Simulation summary

Crystal & Case & Functional & Remark & ¹¹⁵In NMR quadrupolar coupling parameter C_Q [MHz] \\
\hline
amorphous InGaZnO$_{4}$ quenched at 270 K/ps & In atom (bonded to 6 O; 3.52 Å from the defect) at an O vacancy (charge 0; the missing O was bonded to 1 In and 2 Ga; nearest metals Ga at 1.7 Å, In at 2.0 Å, Ga at 2.1 Å, Ga at 3.0 Å and Zn at 3.3 Å) & HSE06 on r2SCAN geometries & such values missed their lab check, which had only other elements; a learned potential made the glass & 148 \\